First-principles data

- LaPdAuSn2 (P4/nmm): DFT (PBEsol) D(E) averaged from about 0.4 eV below to about 0.4 eV above EF 0.425 states/eV per atom